Computed values

[r2SCAN+rVV10] Mo(110) with half a monolayer of O adsorbed at three-fold hollows in a (2×1) pattern, surface Mo atom (bonded to 2 O and 10 Mo, and to O and C of the adsorbate; 1.0 Å below the adsorbate-free surface's top heavy atom) beside intact adsorbed W(CO)6, coverage 0.89 per nm² (remark: at best metastable, as a reacted form is lower): shortest Mo-O bond distance = 2.05 Å, Mo-O bond length (max) = 2.08 Å, smallest bonded Mo–Mo distance = 2.63 Å, longest Mo–Mo bond length = 3.22 Å, Mo–O bond length to the adsorbate = 2.21 Å, Mo–C bond length to the adsorbate = 2.48 Å